First-principles data

According to GGA-PBEsol, hexagonal ordered Si₀.₅Sn₀.₅ (P6₃mc, No. 186) (initialized in form 2 of P63mc) has an average volume per atom of 26.9 Å³ per atom.

According to GGA-PBE, tetragonal Ta₂NbC₃ (I4/mmm, No. 139) has an average volume per atom of 11.2 Å³ per atom.